Calculated properties

At the HSE06 level, the F–N complex (F$_{O}$–N$_{O}$) in monoclinic GaInO$_{4}$Zn [P2/m] (ordered cations, ground-state configuration in each charge state) (remark: its two charges lie on unlike sites or axes; not checked against measurements) shows a (+/0) charge transition level above the VBM of 1.59 eV, a rate of change with pressure of E$_{T}$ − E$_{V}$ for the (+1/0) level of -25 meV/GPa and a pressure coefficient of the (+1/0) transition level relative to the conduction band, as depth below the CBM of 48 meV/GPa.